crystal & space group & case & method & remark & result \\
\hline
AlGaSSe2 & Imm2 & 1 + 1 superlattice & r²SCAN & - & hole effective mass (harmonic mean over directions) 0.453 m₀; median optical transition energy 6.368 eV \\
Zn$_2$SeS & P$\bar{4}$m2, no. 115 & periodic 3/3 multilayer & GGA-PBEsol & - & hole effective mass (harmonic mean over directions) 0.316 m₀ \\
Sn3Pb3SeSTe4 & #6 & 1/1 SL & r²SCAN & doubtful & hole effective mass (harmonic mean over directions) 0.106 m₀ \\
huanzalaite (MgWO$_4$) & - & - & GGA-PBEsol & doubtful & hole effective mass (harmonic mean over directions) 3.740 m₀ \\
BaSrMg$_2$O$_8$ & C2, no. 5 & periodic 2/2 multilayer & HSE06 & - & hole effective mass (harmonic mean over directions) 2.244 m₀ \\
BaSrCaMgCd$_2$Sb$_2$As$_2$ & Cm, no. 8 & periodic 1/1 multilayer & GGA-PBEsol & doubtful: the gap is so narrow that the bands may be inverted & hole effective mass (harmonic mean over directions) 0.158 m₀ \\
LaBrClI & Pm, no. 6 & periodic 1/1 multilayer & revTPSS & - & hole effective mass (harmonic mean over directions) 1.198 m₀ \\
In2SeSH2 & Pm & 2 + 2 superlattice & rev-vdW-DF2 & - & hole effective mass (harmonic mean over directions) 2.344 m₀ \\
SnS$_2$ & I$\bar{4}$2d, no. 122 & - & TASK & - & hole effective mass (harmonic mean over directions) 0.917 m₀ \\
GeSeS & P2$_1$/c, no. 14 & periodic 2/2 multilayer & LDA & - & hole effective mass (harmonic mean over directions) 0.600 m₀ \\
K$_6$OSe$_2$ & P$\bar{3}$m1, no. 164 & - & LDA & - & hole effective mass (harmonic mean over directions) 1.073 m₀; median optical transition energy 5.084 eV \\
CsPbAs & R3m, no. 160 & - & GGA-PBEsol & - & hole effective mass (harmonic mean over directions) 0.359 m₀ \\
InAlSe$_3$ & R3m, no. 160 & - & r2SCAN+D3(BJ) & - & hole effective mass (harmonic mean over directions) 0.813 m₀ \\
Ba2MoWO8 & I-4 & 1 + 1 superlattice & r²SCAN & doubtful & hole effective mass (harmonic mean over directions) 3.143 m₀ \\
MgZn3Hg2TeSSe4 & #8 & 1/1 SL & r²SCAN & - & hole effective mass (harmonic mean over directions) 0.298 m₀ \\
Mg2Zn2SSe3 & Cm & - & HLE16 & - & hole effective mass (harmonic mean over directions) 0.622 m₀ \\
InAl$_2$GaAs$_2$Sb$_2$ & P1, no. 1 & - & GGA-PBEsol & - & hole effective mass (harmonic mean over directions) 0.107 m₀ \\
SrCaMo$_2$O$_8$ & P$\bar{1}$, no. 2 & periodic 2/2 multilayer & MS-PBEl & - & hole effective mass (harmonic mean over directions) 2.451 m₀ \\
Hf$_2$SiGeO$_8$ & P2/c, no. 13 & periodic 2/2 multilayer & GGA-PBEsol & - & hole effective mass (harmonic mean over directions) 2.460 m₀ \\
ZnCN$_2$ & R$\bar{3}$m, no. 166 & - & HSE06 & doubtful & hole effective mass (harmonic mean over directions) 0.836 m₀ \\
Al$_2$SeSBrCl & Pm, no. 6 & periodic 1/1 multilayer & PBEsol+D3 & - & hole effective mass (harmonic mean over directions) 1.091 m₀; median optical transition energy 7.026 eV \\
MgZnC & R$\bar{3}$m, no. 166 & periodic 2/2 multilayer & mTASK & - & hole effective mass (harmonic mean over directions) 0.087 m₀ \\
fergusonite YNbO4 & C2/c & - & GGA-PBEsol & - & hole effective mass (harmonic mean over directions) 1.769 m₀ \\
Ti$_2$Fe$_3$As$_2$ & R3m, no. 160 & - & vdW-DF2 & - & hole effective mass (harmonic mean over directions) 0.677 m₀ \\